* Al<sub>34</sub>La<sub>6</sub>O<sub>60</sub> glass: r2SCAN+U with HSE06's shift (remark: a learned potential made the glass) theoretical Tauc gap 5.858 eV, optical constant n at 633 nm 1.743
* antimony-selenium glass (22 at.% Sb and 78 at.% Se): r2SCAN with HSE06's shift theoretical Tauc gap 1.442 eV, optical constant n at 1550 nm 2.868
* Si<sub>21.9</sub>Ca<sub>14.2</sub>La<sub>4.5</sub>O<sub>49.4</sub>N<sub>10.1</sub> glass: r2SCAN+U with HSE06's shift (remark: a learned potential made the glass) theoretical Tauc gap 5.266 eV, optical constant n at 633 nm 1.768
* germanium-antimony-tellurium glass (5 at.% Ge, 26 at.% Sb and 69 at.% Te): r2SCAN with HSE06's shift (remark: a learned potential made the glass; this method failed a lab check: Tauc gap, between like materials) theoretical Tauc gap 0.582 eV
* Si<sub>22.9</sub>La<sub>10.1</sub>P<sub>1.7</sub>O<sub>65.3</sub> glass: r2SCAN+U with HSE06's shift (remark: a learned potential made the glass) theoretical Tauc gap 6.438 eV, optical constant n at 633 nm 1.665